{"formula": "ferroelectric orthorhombic HfO2", "case": "pair made of a F-on-O substitution and a Sc-on-Hf substitution, charge +1, spin 1/2, on the O site with 3 Hf at a mean 2.10 Å, about C1 symmetry, nucleus: O with 2 Hf at 2.14 to 2.24 Å and 1 Sc at 2.27 Å, with the most spin", "xc": "HSE06", "remark": "a lower, rearranged state exists; the electron may be partly the host's own", "net p spin on the atom (in its PAW sphere) [electrons]": 0.652}
{"formula": "alpha-Al2O3", "case": "pair made of a Cl-on-O substitution and an Y-on-Al substitution, charge +2, spin 1/2, about C1 symmetry, nucleus: O with 3 Al at 1.86 to 1.94 Å and 1 Y at 2.09 Å, 2.2 Å from the atom with the most spin", "xc": "HSE06", "net p spin on the atom (in its PAW sphere) [electrons]": 0.159}